crystal; symmetry; method; volume per atom [Å³ per atom]
Ti₆PtPd; Pm-3; LDA; 15.1